Calculated properties

Q: What does HSE06 give for the (110) surface plane of KNa2Sb in Fm-3m (13.6 Å film) (remark: doubtful: it includes the strain energy of another functional's geometry)?
A: The γ_surf is 0.39 J/m^2.

Q: What does r2SCAN give for the (110) surface plane of Cs2GeBr6 in Fm-3m (15.1 Å film)?
A: The γ_surf is 0.12 J/m^2.

Task: estimate the PBEsol result for the (10-10) surface plane of Sc3Ir2In3 in P-62m (12.8 Å film).
Answer: γ_surf 1.70 J/m^2

Task: estimate the PBEsol result for the (001) surface plane of Ti5Ru6Sb in Immm (6.5 Å film).
Answer: γ_surf 2.99 J/m^2